SnLu<sub>2</sub>I<sub>2</sub> (No. 164)
functional: r²SCAN+rVV10
magnetic moment: 0.00 μ_B/atom

NbHg<sub>4</sub>Cl<sub>6</sub> (No. 162)
functional: r²SCAN+rVV10
ΔH<sub>f</sub>: -0.98 eV/atom

SnBeF<sub>4</sub> (No. 5)
functional: a fit to the RPA's screening (on r²SCAN's bands)
inverse screening length: 1.30 Å⁻¹

Hg<sub>7</sub>Zr (No. 225)
functional: r2SCAN
cell volume per atom: 23.2 Å³ per atom

GaInS<sub>3</sub> (No. 160)
functional: r²SCAN+rVV10
DOS effective mass of electrons m<sub>de</sub>: 0.21 m_0
minimum directional electron effective mass: 0.18 m_0
heaviest principal electron mass: 0.33 m_0
interband spacing to the next-higher band at the electron band edge: 2.18 eV
hole density-of-states effective mass: 7.31 m_0
minimum eigenvalue of the hole effective-mass tensor: 1.15 m_0

La2GeI2 (P-3m1)
functional: r²SCAN+D4
volumetric mass density: 5.24 g/cm³
formation energy with respect to competing phases: -19 meV per atom

CuTlKCl<sub>3</sub> (No. 63)
functional: optB86b-vdW
volumetric mass density: 4.48 g/cm³
formation energy with respect to competing phases: 5 meV per atom

Ga<sub>2</sub>NiCa (No. 63)
functional: r2SCAN
theoretical band gap: 0.00 eV